Calculated properties

## gas-phase ion-pair process e⁻ + GeF(NH2)2 → GeF(NH2)⁺ + NH2⁻ + e⁻
r²SCAN-D4//ωB97X-D3(BJ) results
remark: not checked against measurements
0 K thermochemical limit for the reaction: 10.44 eV

## gas-phase dissociative ionization e⁻ + SiHMe(OEt)2 → SiH(OEt)2⁺ + CH3 + 2 e⁻
r²SCAN-D4//ωB97X-D3(BJ) results
remark: not checked against measurements
0 K thermochemical limit for the reaction: 10.00 eV

## the gas-phase ion-pair formation e⁻ + Nb(NtBu)H3 → Nb(NtBu)H2⁺ (rearranged) + H⁻ + e⁻
ωB97M-V//ωB97X-D3(BJ) results
remark: not checked against measurements; unsure, as CCSD(T) disagrees; a ground state's spin is unsure
0 K thermochemical limit for the reaction: 9.12 eV

## gas-phase ion-pair formation e⁻ + n-C3F7OCH3 → CF3CF2CF2OCH2⁺ + H⁻ + e⁻, parent molecule: heptafluoropropyl methyl ether
ωB97M-V//ωB97X-D3(BJ) results
remark: not checked against measurements
0 K thermochemical limit for the reaction: 11.48 eV

## gas-phase ion-pair process e⁻ + SiCl2(NH2)2 → SiCl2(NH2)⁺ + NH2⁻ + e⁻
B2GP-PLYP-D3(BJ)//ωB97X-D3(BJ) results
remark: not checked against measurements
0 K thermochemical limit for the reaction: 11.00 eV

## the gas-phase dissociative electron attachment e⁻ + NEt → CH3CHN⁻ + H, parent molecule: ethylnitrene
B2GP-PLYP-D3(BJ)//ωB97X-D3(BJ) results
remark: not checked against measurements
0 K thermochemical limit for the reaction: 0.65 eV

## gas-phase negative ion formation via e⁻ + GeCl3(OSiH3) → GeCl2(OSiH3) + Cl⁻
ωB97M-V//ωB97X-D3(BJ) results
remark: not checked against measurements
0 K thermochemical limit for the reaction: 0.29 eV

## the gas-phase dissociative electron attachment e⁻ + BF3(thf) → BF2(thf) + F⁻, thf: tetrahydrofuran
B2GP-PLYP-D3(BJ)//ωB97X-D3(BJ) results
remark: not checked against measurements
0 K thermochemical limit for the reaction: 4.05 eV

## gas-phase ion-pair formation e⁻ + RuMeF3 → RuMeF2⁺ + F⁻ + e⁻
B2GP-PLYP-D3(BJ)//ωB97X-D3(BJ) results
remark: not checked against measurements; a ground state's spin is unsure
0 K thermochemical limit for the reaction: 9.48 eV

## gas-phase dissociative electron attachment e⁻ + BH2(OtBu) → BH2⁻ + OtBu
ωB97M-V//ωB97X-D3(BJ) results
remark: not checked against measurements; a ground state's spin is unsure
0 K thermochemical limit for the reaction: 5.79 eV

## gas-phase ion-pair formation e⁻ + MgCl(OEt) → MgCl⁻ + OEt⁺ (rearranged) + e⁻
B2GP-PLYP-D3(BJ)//ωB97X-D3(BJ) results
remark: not checked against measurements
0 K thermochemical limit for the reaction: 8.83 eV

## dissociative electron capture by gaseous TiCl(NH2)2 to give Ti(NH2)2⁻ and atomic chlorine
CCSD(T)//ωB97X-D3(BJ) results
remark: not checked against measurements; spin-contaminated
0 K thermochemical limit for the reaction: 4.62 eV

## gas-phase negative ion formation via e⁻ + MoCl2(NH2) → MoCl(NH2) + Cl⁻
PBE0-D3(BJ)//ωB97X-D3(BJ) results
remark: not checked against measurements
0 K thermochemical limit for the reaction: 0.67 eV

## dipolar dissociation (DD) channel e⁻ + CrBr4 → Br⁻ + [CrBr3]⁺ + e⁻ (gas phase)
PBE0-D3(BJ)//ωB97X-D3(BJ) results
remark: not checked against measurements; the double hybrid and the other functionals disagree; a ground state's spin is unsure
0 K thermochemical limit for the reaction: 8.34 eV

## VI3⁺ + I + 2e⁻ channel in electron ionization of gaseous VI4
r²SCAN-D4//ωB97X-D3(BJ) results
remark: not checked against measurements; includes a large, rough spin-orbit shift
0 K thermochemical limit for the reaction: 10.17 eV

## SnH⁺ + Cl + 2e⁻ channel in electron ionization of gaseous SnHCl
CCSD(T)//ωB97X-D3(BJ) results
remark: not checked against measurements
0 K thermochemical limit for the reaction: 11.11 eV

## the gas-phase dissociative ionization e⁻ + Se(SiH3) → Se + SiH3⁺ + 2 e⁻
PBE0-D3(BJ)//ωB97X-D3(BJ) results
remark: not checked against measurements
0 K thermochemical limit for the reaction: 11.40 eV

## gas-phase ion-pair process e⁻ + NiBr(NH2) → NiBr⁺ + NH2⁻ + e⁻
r²SCAN-D4//ωB97X-D3(BJ) results
remark: not checked against measurements; a ground state's spin is unsure
0 K thermochemical limit for the reaction: 11.38 eV

## gas-phase dissociative ionization e⁻ + RhMeCl2 → RhMeCl⁺ + Cl + 2 e⁻
CCSD(T)//ωB97X-D3(BJ) results
remark: not checked against measurements; a ground state's spin is unsure
0 K thermochemical limit for the reaction: 11.73 eV

## dissociative electron capture by gaseous MoSCl3 to give MoCl3⁻ and atomic sulfur
PBE0-D3(BJ)//ωB97X-D3(BJ) results
remark: not checked against measurements
0 K thermochemical limit for the reaction: 1.56 eV

## dipolar dissociation (DD) channel e⁻ + GaHFCl → H⁻ + [GaFCl]⁺ + e⁻ (gas phase)
ωB97M-V//ωB97X-D3(BJ) results
remark: not checked against measurements
0 K thermochemical limit for the reaction: 11.18 eV

## gas-phase dissociative ionization e⁻ + GeCl4(NHMe2) → GeCl3(NHMe2) + Cl⁺ + 2 e⁻
B2GP-PLYP-D3(BJ)//ωB97X-D3(BJ) results
remark: not checked against measurements
0 K thermochemical limit for the reaction: 16.14 eV

## gas-phase dissociative ionization e⁻ + Ru(Me-amd)2 → Ru(Me-amd) + Me-amd⁺ (rearranged) + 2 e⁻, Me-amd: N,N'-dimethylacetamidinato
ωB97M-V//ωB97X-D3(BJ) results
remark: not checked against measurements; a ground state's spin is unsure
0 K thermochemical limit for the reaction: 12.61 eV

## the gas-phase ion-pair formation e⁻ + mmp → Me2CO⁺ + CH2OMe⁻ (rearranged) + e⁻, parent molecule: 1-methoxy-2-methyl-2-propoxyl radical
B2GP-PLYP-D3(BJ)//ωB97X-D3(BJ) results
remark: not checked against measurements
0 K thermochemical limit for the reaction: 7.71 eV